First-principles data

Calculations on Fe in place of Ti paired with a vacancy of O at the 180° domain wall on (110) in tetragonal PbTiO3 (with a and b clamped to SrTiO3, charge +1, defect at (0.5, 0.5, 0.5) and (0.5, 0.5, 0) of the non-polar parent's cell, one defect per 91 Å² of wall) with PBEsol on r2SCAN+rVV10 geometries (remark: not checked against measurements; uncorrected for its images' field, which can attract the wall) yield an absolute domain-to-domain energy difference of the defect of 0.274 eV.
With r2SCAN+rVV10, we obtain for Si-for-Hf substitution at the (010)-plane 180° ferroelectric domain wall in o-phase (Pca2_1) HfO$_{2}$ (with the tetragonal pattern kept and the polar layers in register, at +1% biaxial strain across the polar axis, charge 0, defect at (0, 0, 0) of the non-polar parent's cell, one defect per 53 Å² of wall) (remark: not checked against measurements) an absolute domain-to-domain energy difference of the defect of 0.000 eV.